DFT results

GGA-PBEsol gives a neutral Bi vacancy in Hf6GaBi2 (space group P-62m) (27-atom cell) a density of states within about 0.4 eV of the Fermi energy of 0.623 states/eV per atom.
GGA-PBEsol gives vanadium at the tungsten position in MoW2Ta2 (space group No. 166) (1/14 substitution) a density of states within about 0.4 eV of the Fermi energy of 0.599 states/eV per atom.
HSEsol gives CuAuCa2 (space group No. 123) a density of states within about 0.4 eV of the Fermi energy of 0.563 states/eV per atom.
vdW-DF predicts that HfTi2Te4Se2 (space group C2/c) has a density of states within about 0.4 eV of the Fermi energy of 0.465 states/eV per atom.
r²SCAN+SOC predicts that a sheet of Pd5BiSe2 has a density of states within about 0.4 eV of the Fermi energy of 0.547 states/eV per atom.
GGA-PBEsol predicts that Ni2MnSc2 (space group No. 12) has a density of states within about 0.4 eV of the Fermi energy of 0.959 states/eV per atom and a maximum local spin moment of 2.880 μB.
DFT-LDA gives NbAuIn (space group P63/mmc) a density of states within about 0.4 eV of the Fermi energy of 0.921 states/eV per atom.
HISS gives an In_{Ta} center in SnTa3 (space group No. 223) (1/24 substitution) a density of states within about 0.4 eV of the Fermi energy of 0.528 states/eV per atom.
MS-PBEl predicts that Pd3Ca2Si (space group No. 166) has a density of states within about 0.4 eV of the Fermi energy of 0.348 states/eV per atom.
GGA-PBEsol predicts that a W_{Ta}^× center in WNb2TaC3 (space group No. 160) (cell size N_atoms = 28) has a density of states within about 0.4 eV of the Fermi energy of 0.430 states/eV per atom.
GGA-PBEsol predicts that SnIn3Cu4 (space group No. 25) has a density of states within about 0.4 eV of the Fermi energy of 0.313 states/eV per atom.
HSE gives an As_{Si} center in Rh2SrSiGe (space group No. 67) (1/6 substitution) a density of states within about 0.4 eV of the Fermi energy of 0.399 states/eV per atom.